DFT results

When Cl2 I1 K1 (space group P63/mmc) is calculated with DFT (r2SCAN) (remark: without LO-TO splitting), the highest-frequency Γ mode without LO–TO splitting is 281 cm-1. We ran DFT (PBEsol) on Bi2 In1 O6 Sc1 (space group R3) and found that its direction-averaged hole mass m_h (harmonic mean) is 3.226 mₑ, its Hill shear modulus is 41.97 GPa, its modulus of elasticity (Hill average) is 111.3 GPa, its elastic stiffness coefficient c11 is 198.5 GPa, its elastic stiffness coefficient c12 is 118.9 GPa and its elastic stiffness coefficient c13 is 59.67 GPa. We ran HSE03 on Hf2 S1 (space group P63/mmc) and found that its mean atomic volume is 19.4 A^3/atom. When Ti2PtAl5 (space group Cmmm) is calculated with MS2, the mean density of states in a window of roughly ±0.2 eV centred on E_F is 0.376 states/eV per atom.